Computed values

| crystal | space group | case | functional | remark | result |
|---|---|---|---|---|---|
| Zr | P63/mmc | Cr migration by the vacancy mechanism, on Zr's site, paired with a vacancy of Zr | RPBE on r2SCAN geometries | not checked against measurements | Em in the (001) plane 0.74 eV; upper bound on the migration barrier for three-dimensional diffusion 0.75 eV; highest transition-state energy among the impurity hops, referenced to the ground-state impurity–vacancy complex 0.74 eV; binding energy of the solute–vacancy pair (positive values mean binding) 0.00 eV |
| bare CoSi2(111), ending in a Si-Co-Si trilayer | - | ordered monolayer of the phosphonic acid C8H19O3P (R-PO(OH)2 → RPO3H* + ½ H2, R = octyl), 4.1 molecules per nm², 2 per cell | rev-vdW-DF2 | this kind of calculation missed its lab check; such tilts were far too large; a packing that reacted further is lower, so the layer may not last; a proton has passed between the heads, so the equation gives their average form; includes a rearrangement of the surface | average chain tilt angle with respect to the surface normal 43 degrees |
| clean wurtzite ZnO(10-10) | - | C atom (in C5HF6O2; bonded to O and 2 C; one of 2 alike) of reacted hexafluoroacetylacetone (enol) (split into C5HF6O2 (on Zn) and H (on O)), coverage 0.75 per nm² | r2SCAN+rVV10 | other products may be lower | bond distance R(C–O) 1.26 angstrom; shortest C–C bond length 1.39 angstrom; maximum C–C bond length 1.54 angstrom; height z (z = 0 at the top heavy atom of the adsorbate-free surface) 2.4 angstrom |
| one Sc atom dissolved in the fluorosilicate dielectric (SiOF) with 7% F | - | charge +1, Fermi level at mid-gap, mean over cells' lowest sites | PBEsol on r2SCAN geometries | not checked against measurements; the glass is a bond-switching model | solution energy with respect to elemental bulk Sc -0.72 eV; dissolution energy with respect to a free Sc atom -5.25 eV |
| dissociation of adsorbed Ni(CH2CHCH2)2 into Ni(CH2CHCH2)(CH2CCH2)* and H* on Si-terminated NiSi2(111) bearing 2.6 N(CH3)2 per nm² | - | 1.15 nm² cell | harmonic transition-state theory on RPBE//rev-vdW-DF2 | the barrier may be too low, as DFT didn't follow the whole path; may be too fast, as any rise to the separated fragments isn't counted | log10 of the probability of reaction per impinging gas molecule at 300 °C, provided the layer does not block it -18.7 |
| O vacancy near the interface of amorphous Al2O3 on monolayer MoS2 | - | 6.3 Å into the amorphous Al2O3 from interface 2, at a site bonded to 3 Al | HSE06+D3(BJ) | one site in one model; one charge is only metastable; includes a wider rearrangement of the stack; not converged with the cell's size; an unsure charge correction; a lower structure may be missing; this method missed its lab check; includes rebonding | vertical trap level above EV of monolayer MoS2 for charge +1 to +2 0.11 eV; Franck-Condon relaxation energy in charge state +2 after the vertical transition from +1 4.56 eV; mass-weighted distortion ΔQ (+2/+1) 12.6 amu^½ Å |
| near-interface O interstitial in the m-HfO2(001)/a-SiO2 stack | - | 6.3 Å into the monoclinic HfO2 from interface 1, bonded to 3 Hf + 1 O at charge +2, bonded to 3 Hf at charge -2, Fermi level at the VBM of monoclinic HfO2, against O2 molecules | HISS | one site in one model; the defect moves or rebonds away from this site; its depth differs with its charge; not checked against measurements | formation energy, charge state -2 7.51 eV |
| wurtzite AlN | P63mc | O on N's site next to Ti on Al's site, charge -1, spin 3/2, about C1 symmetry, nucleus: Al with 4 N at 1.87 to 1.90 Å, 5.3 Å from the atom with the most spin | r2SCAN on HSE06 geometries | the isotropic part lacks core polarization | ²⁷Al Fermi contact coupling A_iso 8.75 MHz; b(²⁷Al) = (A∥ − A_iso)/2 0.53 MHz |
| a shorted capacitor of tetragonal (P4mm) PbZr0.5Ti0.5O3 (001) between Cu(001) electrodes | - | 16 cation planes thick, ending in (Zr,Ti)O2 below and PbO above, ordered alloy, fcc Cu strained to fit the film, single domain, polarized away from the top interface, planes counted from the interface that the polarization points away from | r2SCAN+rVV10 | not checked against measurements; an interface reacted | DOS at the Fermi level in cation layer 1 0.051 per eV per cation; DOS at the Fermi level in cation layer 2 0.018 per eV per cation; DOS at the Fermi level in cation layer 3 0.0016 per eV per cation; DOS at the Fermi level in cation layer 4 0.00052 per eV per cation; DOS at the Fermi level in cation layer 5 7.1e-05 per eV per cation; DOS at the Fermi level in cation layer 6 2e-05 per eV per cation |
| Al(CH3)ClI(ads) → Al(CH3)Cl(ads) + I(ads) on Al-terminated D023-ZrAl3(110) | - | - | harmonic transition-state theory on rev-vdW-DF2 | this method missed its lab check on barriers; no saddle, as the path falls straight to the products | log₁₀ of the forward rate constant kf (s⁻¹) at 200 °C 13.0; log₁₀ of the forward rate constant kf (s⁻¹) at 300 °C 13.0; log₁₀ of the forward rate constant kf (s⁻¹) at 400 °C 12.9; log10 of the backward rate constant in site⁻¹ s⁻¹ at 300 °C and unit coverages 11.0; common logarithm of the reaction probability per molecule striking the surface from the gas at 300 °C 0.0 |
| MgO | Fm-3m | pair made of a Ti-on-Mg substitution and a vacant Mg site, charge +1, spin 1/2, about Cs symmetry, nucleus: O with 5 Mg at 2.12 to 2.23 Å, with the most spin | HSE06 | HSE06, which gave the structure, may spread the hole too far | ¹⁷O principal hyperfine coupling constant (smallest in magnitude) 68.6 MHz; ¹⁷O principal hyperfine coupling constant (middle by magnitude) 68.7 MHz; oxygen-17 hyperfine interaction tensor eigenvalue farthest from zero -277 MHz; A_iso^core(¹⁷O) 96.8 MHz |
| Au at the Σ7 (321)[-111] STGB of bcc Mo | - | one solute atom per 0.93 nm² | RPBE | the same calculation in r2SCAN missed its lab check | segregation energy at the most stable site, relative to a substitutional site in bulk Mo (negative = favorable segregation) -0.94 eV |